DFT results

HSE06 with spin–orbit coupling gives Sb substituting for Ge in plane 4 (site 3, 1 Ge and 3 Si neighbors) at the a-Ti0.50(Si,Ge)0.50/Si0.5Ge0.5 interface, sample 6 an E_seg relative to the bulk of -0.59 eV and an electron Schottky barrier shift ΔφBn of -0.707 eV. HSE06 with spin–orbit coupling predicts that In for Si in plane 2 (site 4, with 1 Ti and 4 Si as neighbours) at a contact of amorphous Ti0.50Si0.50 on Si, sample 15 has an E_seg relative to the bulk of -1.33 eV and an electron Schottky barrier shift ΔφBn of 0.122 eV. r²SCAN (VASP, relaxed, arrangements: 3, force limit: 0.035, mesh: 3, spin orbit: False) gives the Si²⁺–O–Si⁴⁺ migration pathway for As across bridge #21 (150° angle at O) at the Si(001)–SiO2 interface (model B) subjected to -1.2% strain an E_final − E_initial for the jump of 0.380 eV. r²SCAN (VASP, unrelaxed) gives As_Ge on the film side of the a-Ti0.50(Si,Ge)0.50/Si0.5Ge0.5 interface (site 3, coordinated by 1 Ti and 3 Si, sample 7) an E_seg relative to the bulk of -0.95 eV and an electron Schottky barrier shift ΔφBn of -0.110 eV.